First-principles data

According to r2SCAN meta-GGA, an O vacancy with Mg in place of Hf beside it near the interface of monoclinic HfO2(001) on amorphous SiO2 (0.7 Å from interface 1, on the monoclinic HfO2 side) (remark: one site in one model; not checked against measurements) has a passivation reaction energy (negative if exothermic) exchanging atoms with hcp Mg and hcp Hf (Fermi level at mid-gap of monoclinic HfO2) of 1.92 eV.